First-principles data

Task: estimate the rev-vdW-DF2 result for CH3CH2CH2(ads) → CH3CHCH2(ads) + H(ads) on Al/Cu-terminated θ-CuAl2(101) (remark: not checked against measurements).
Answer: reaction energy with each species adsorbed separately 0.67 eV

Q: What does RPBE//rev-vdW-DF2 give for the SiH2CH3–H bond-breaking step SiH3CH3* → SiH2CH3* + H* on Si-terminated NbSi2(10-12) with 7.8 CH3O nm⁻² preadsorbed (1.53 nm² cell) (remark: not checked against measurements; the surface itself rearranges; an adsorbed state may be short-lived)?
A: The reaction energy with each species adsorbed separately is 1.45 eV.

Task: estimate the r2SCAN+rVV10 result for the reaction Si-O + CH3OH → Si-OCH3 + H-O of one molecule with one Si-O bond in amorphous Si2N2O (at one 1.64 Å bond picked as typical, with the attacked Si bonded to 1 O and 3 N, and the leaving O to 2 Si at an angle of 128° to the bond) (remark: this method missed its lab check on reaction energies; a learned potential made the glass; other bonds change too; the attacked bond doesn't fully break).
Answer: energy of the product minus that of the free molecule plus the empty glass 1.98 eV

Task: estimate the r2SCAN+rVV10 result for the reaction SiH2Cl* → SiH2* + Cl* (decomposition of an adsorbed fragment; the group's Cl moves to a surface Si atom that is three or more bonds from its site, and its Si atom bonds to a surface Si atom that is two bonds from its site) at the two atoms of one dimer (Si-SiH2Cl and Si-Cl) on otherwise clean Si(001)-2×1 under +1.5% in-plane strain (2.44 nm² cell) (remark: not checked against measurements; a state with two lone dangling bonds may have a lower, spin-polarized form; the reference surface relaxed to a lower form).
Answer: reaction energy -0.64 eV

Task: estimate the optB88-vdW//rev-vdW-DF2 result for the reaction MoH2(Cp)* → MoH(Cp)* + H* on Mo/Si-terminated tetragonal MoSi2(110) (remark: this method puts whole depositions too far uphill).
Answer: reaction energy with each species adsorbed separately -0.17 eV

Q: What does r2SCAN+rVV10 give for the reaction O-W(NtBu)2(NMe2)* + H → O-W(NtBu)2* + HNMe2 (ligand's removal by a hydrogen atom; following O-H* + W(NtBu)2(NMe2)2 → O-W(NtBu)2(NMe2)* + HNMe2; the grafted W is bonded to one O of the surface) on (101) surface of α-cristobalite SiO2 with 4.9 Q³ silanols per nm² (1.63 nm² cell) (remark: not checked against measurements)?
A: The reaction energy from separated reactants to separated products is -0.25 eV, the reaction energy from isolated reactants to adsorbed products (before desorption) is -1.75 eV and the energy cost of releasing the product molecule from the surface into the gas phase is 1.49 eV.

Q: What does rev-vdW-DF2 give for HCOOH* → CHOH* + O* on Mo(321) precovered with 9.0 CO/nm² (1.11 nm² cell) (remark: not checked against measurements; the surface itself rearranges; the layer rearranges into a higher form than its reference, and a lower one may exist; the layer has a lower arrangement that the search missed; the search may have missed a lower arrangement of the layer)?
A: The reaction energy with each species adsorbed separately is -0.80 eV.

Q: What does r2SCAN+rVV10//rev-vdW-DF2 give for H loss from adsorbed NH3 to give NH2* and H* on Rh(211) after preadsorption of 1.7 C5H5 per nm² (1.78 nm² cell) (remark: not checked against measurements; the search may have missed a lower arrangement of the layer; the slab's lower magnetic state isn't used)?
A: The reaction energy with each species adsorbed separately is -0.59 eV.

Q: What does r2SCAN+rVV10 give for the reaction In-O + H2 → In-H + H-O of one molecule with one In-O bond in InGaZnO4 in non-crystalline form (at one 2.2 Å bond picked for a low transition state, with the attacked In bonded to 5 O, and the leaving O to 2 Zn and 2 In at angles of 103°, 104° and 105° to the bond) (remark: this method missed its lab check on reaction energies; a learned potential made the glass; other bonds change too; the search is unsure in glasses with a metal; reducing the cations instead may be far more favourable; includes a lasting rearrangement of the glass)?
A: The energy of the product minus that of the free molecule plus the empty glass is -0.14 eV.

Task: estimate the RPBE//rev-vdW-DF2 result for COH(a) → CO(a) + H(a) on the Al-terminated (10-11) face of Ni2Al3 (remark: not checked against measurements).
Answer: reaction energy with each species adsorbed separately -0.43 eV

Q: What does rev-vdW-DF2 give for the NiCl* → Ni* + Cl* step on Si-terminated NiSi2(111) carrying a preadsorbed nickel density of 15.6 per nm² (1.15 nm² cell) (remark: this method puts whole depositions too far uphill)?
A: The reaction energy with each species adsorbed separately is 0.61 eV.

Task: estimate the rev-vdW-DF2//r2SCAN+rVV10 result for the reaction H2 → H* + H* (dissociative adsorption) on bare wurtzite ZnO(10-10) (1.34 nm² cell) (remark: not checked against measurements; a product with both H on O may be much lower).
Answer: relative energy of the product (non-interacting reactants taken as zero) -0.35 eV